DFT results

Crystal & Space group & System & Functional & Specific surface energy [J m-2] \\
\hline
(0 1 0)-oriented orthorhombic InAg$_3$Mg$_2$ surface & Cmmm, orthorhombic & slab thickness = 6.9 Å & r²SCAN & 0.72 \\